Simulation summary

When monoclinic BaCuO₆Se₂ (space group P2₁/c) is calculated with HSE06, the largest sphere-integrated Cu moment magnitude is 0.75 μB.